Crystal  Space group  Case  Functional  Remark  Result
MgCu2-type CaAl$_2$  -  (001)-plane biaxial strain: +1%  LDA  -  DOS within ~0.2 eV of E$_F$ 0.467 states/eV per atom; energy difference ΔE with respect to the unstrained lattice 1.856 meV atom⁻¹; mean in-plane stress (negative in compression) 1.414 GPa
Ca1 Ge2 Sn1  P4/mmm  -  r2SCAN  -  DOS within ~0.2 eV of E$_F$ 0.409 states/eV per atom
WC-type MoN  -  -  optB88-vdW  -  DOS within ~0.2 eV of E$_F$ 0.572 states/eV per atom; ΔE relative to the NiAs-type structure 83.71 meV atom⁻¹
Al1 Cu3  Pmmm  -  WC  -  DOS within ~0.2 eV of E$_F$ 0.281 states/eV per atom; Fermi-surface average of v$_F$ 10.20 10⁵ m/s
Ni1 Pt2  Fm-3m  -  PW91  -  DOS within ~0.2 eV of E$_F$ 1.405 states/eV per atom; Fermi-surface average of v$_F$ 2.263 10⁵ m/s; electron spin polarization in an energy window around E$_F$ -24.76 %; maximum spin magnetic moment on a single atom 0.758 μ_B
KCo2SbAs  I4mm  -  LDA  -  DOS within ~0.2 eV of E$_F$ 0.443 states/eV per atom
Ag1 La1 O3  Pm-3m  P = 5 GPa  rSCAN  -  DOS within ~0.2 eV of E$_F$ 0.164 states/eV per atom
N2 Sn1 Zn1  Ima2  constrained to the ZnGeN$_2$ lattice  revPBE+D3(BJ)  doubtful  DOS within ~0.2 eV of E$_F$ 0.095 states/eV per atom